Computed values

Compound, Symmetry, Theory, Product of resistivity and electron mean free path along the least favourable axis [×10⁻¹⁶ Ω m²]
Pd1 Sn1 Tm1, "P-62m, hexagonal", r²SCAN, 34.8
Ga1 Sc1 Y2, "P4/mmm, tetragonal", r²SCAN, 64.4
C2 Ga2 Mn3 V1, "P3m1, trigonal", r²SCAN, 160
Ge1 Sb4 Th5, "I4/m, tetragonal", r²SCAN+rVV10, 18.6
As1 Bi1 Ru1, "P2₁/c, monoclinic", r²SCAN, 40.5
Ca3 Cu2 Zn3, "Cmcm, orthorhombic", r²SCAN, 33.0
Cu6 In6 Y1, "Immm, orthorhombic", r²SCAN, 20.3
V2Pd3, I4/mmm, r²SCAN, 22.3